According to PBEsol, randomly distributed substitutional P on W sites in W (wolfram) [Im-3m] (c = 6.0/100 per lattice site) has a minimum P–P nearest-neighbor distance of 3.04 angstrom, a minimum interatomic distance r_min for P-W pairs of 2.47 angstrom and a minimum W–W nearest-neighbor distance of 2.65 angstrom.